Computed values

Within r²SCAN+rVV10, an F atom (bonded to 3 Mo of the surface; one of 6 alike) of reacted SF6 (split into S (on Mo) and 6 × F (on Mo)) on clean Mo(110) surface (coverage 0.89 per nm²) (remark: other products may be lower) is found to have a minimum F–Mo bond distance to the substrate of 2.10 angstrom, a F-Mo bond length to surface (max) of 2.36 angstrom and a vertical position with respect to the top non-H surface atom prior to adsorption of 1.5 angstrom.